| Compound | Symmetry | Theory | Electron-phonon coupling constant λ (r2SCAN) |
|---|---|---|---|
| Cu5Zn2Ge | I4/mmm | linear response in r2SCAN | 0.31 |
| rhombohedral Ba2PdCu | R3m, rhombohedral | linear response in r2SCAN | 0.31 |
| hexagonal Cu3Zn4Ga | P-6m2, hexagonal | linear response in r2SCAN | 0.28 |